First-principles data

MgCdZn4S6 (P3m1) / hybrid DFT (HSE06) / calculated widest gap near the Fermi level 2.795 eV / calculated gap between filled and empty levels 2.795 eV